First-principles data

organosilicate glass (SiCOH) with CH2 as a quarter of its bridges (modelled as Si32C16O48H32), one H2O molecule / r2SCAN on r2SCAN+rVV10 geometries (remark: not checked against measurements; the glass is a bond-switching model) / median lowest-site insertion energy E_ins (5 cells, free-gas reference, negative = bound): -0.40 eV